crystal & symmetry & case & functional & remark & result \\
\hline
ReMoS3Se & P3m1, No. 156 & - & PBE+D3(BJ) & - & electronic DOS in a window of about ±0.2 eV centered on the Fermi energy 0.411 states/eV per atom \\
ordered Hg0.5Zn0.5Se & P3m1, No. 156 & under biaxial strain of -0.8% in the (0001) plane & r2SCAN & - & ε_zz (z normal to the (0001) plane) 0.611 % \\
ScYN2 & P4/mmm & - & PBEsol & - & E_form -1.90 eV atom⁻¹ \\
cubic perovskite caesium lead fluoride & - & under biaxial strain of +0.75% in the (001) plane & PBE & doubtful & min. optical phonon freq. at Γ (imag. as negative) -27.37 cm^-1 \\